First-principles data

| Compound | Symmetry | Method | Result |
|---|---|---|---|
| orthorhombic FeMn6Ru | Cmmm | r2SCAN | magnetic polarization J 1.03 T; spin polarization at the Fermi level -48 % |
| tetragonal Rh4Sb3SnSr2 | P-4m2 | r2SCAN | magnetic polarization J 0.030 T; spin polarization at the Fermi level 6 % |
| tetragonal FePd2Pt6 | P42/mnm | r2SCAN | magnetic polarization J 0.51 T; spin polarization at the Fermi level -9 % |
| Ca2BiCrO6 | Cmc21 | r2SCAN+U | magnetic polarization J 0.080 T |
| tetragonal CrFeNb2 | P4/mmm | r2SCAN | magnetic polarization J 0.24 T; spin polarization at the Fermi level 14 % |
| tetragonal Ag5Br8Cu | I-4 | r2SCAN+U+rVV10 | magnetic polarization J 0.041 T; spin polarization at the Fermi level -23 % |
| tetragonal Sc4Y | I4/mmm | r2SCAN | magnetic polarization J 0.088 T; spin polarization at the Fermi level 7 % |
| Mg5Ni6Ga | Immm | r2SCAN | magnetic polarization J 0.12 T; spin polarization at the Fermi level 4 % |
| orthorhombic Ga2MnY | Cmcm | r2SCAN | magnetic polarization J 0.53 T; spin polarization at the Fermi level -48 % |
| W2Mn21C6 | Fm-3m | r2SCAN | magnetic polarization J 0.57 T; spin polarization at the Fermi level 20 % |
| CaAgPuCl6 | P-31c | r2SCAN+rVV10 | magnetic polarization J 0.24 T |
| tetragonal CoFeMn6 | P4/mmm | r2SCAN | magnetic polarization J 1.01 T; spin polarization at the Fermi level -31 % |
| orthorhombic Ge2La3Pd | Pnma | r2SCAN | magnetic polarization J 0.068 T; spin polarization at the Fermi level 73 % |
| orthorhombic Cl5Na2Np | Cmcm | r2SCAN+rVV10 | magnetic polarization J 0.19 T |
| Co3(PO4)2·8H2O | C2/m | r2SCAN+U+rVV10 | magnetic polarization J 0.12 T |
| orthorhombic NiSc3Si3 | Pnma | r2SCAN | magnetic polarization J 0.027 T; spin polarization at the Fermi level 1 % |